Simulation summary

NaCePuCl6 (space group P42nm, tetragonal) / r2SCAN+U / absolute local spin moment on Ce including SOC: 1.21 μ_B / absolute local spin moment on Pu including SOC: 5.15 μ_B / net μ_spin (SOC): 6.85 μB per formula unit
ScInSeS (space group R3m, rhombohedral) / r2SCAN meta-GGA / average QTAIM charge of Sc: 1.83 e / average QTAIM charge of In: 0.65 e / average QTAIM charge of Se: -1.21 e / average QTAIM charge of S: -1.28 e
YRuRh2C (space group P4/mmm) / r2SCAN meta-GGA / interband part of Im ε(ω) at a photon energy of 3 eV: 20 / interband part of Im ε(ω) at a photon energy of 5 eV: 12
InHf3F15 (space group R-3c, rhombohedral) / r2SCAN meta-GGA / electron effective mass m*: 2.20 m₀
Cs6Dy21S34Cl (space group C2/m, monoclinic) / r2SCAN+rVV10 / 5p orbital population per Cs atom (occupied states): 6.0 / VBM-referenced center of mass of the occupied Cs 5p partial DOS: -7.38 eV / 5d orbital population per Dy atom (occupied states): 1.8 / 3p orbital population per S atom (occupied states): 4.8 / VBM-referenced center of mass of the occupied S 3p partial DOS: -1.71 eV / 3p orbital population per Cl atom (occupied states): 5.8
TiTa3Nb3 (space group P21/m, monoclinic) / r2SCAN meta-GGA / formation enthalpy: 0.02 eV/atom
ordered Rb0.5K0.5FeCl4 (space group C2/m, monoclinic) / r2SCAN+U+rVV10 / 3p orbital population per Cl atom (occupied states): 5.6 / VBM-referenced center of mass of the occupied Cl 3p partial DOS: -1.29 eV
Na2UF6 (space group P-3) / r2SCAN+U / absolute local spin moment on U including SOC: 1.59 μ_B